Computed values

| compound | space group | system | theory | remark | on-site force constant of Pt along the softest direction [eV/Å²] | middle eigenvalue of the on-site force-constant matrix of Pt [eV/Å²] | on-site spring constant k_max of platinum in the direction of greatest stiffness [eV/Å²] |
|---|---|---|---|---|---|---|---|
| ZnInGaO4 | R3m | Pt on Ga's site, ordered model, neutral, 1 unpaired electron | PBEsol | its small supercell probably lowers the symmetry | 13.1 | 25.6 | 33.6 |
| Ge-I | - | Pt at an interstitial site, uncharged | PBEsol | from a small supercell, whose images affect the defect strongly; the host's gap nearly or wholly closes in this functional; rough, as an atom is too loosely held to be harmonic; sensitive to a small gap between the defect's levels | 1.3 | 7.3 | 7.3 |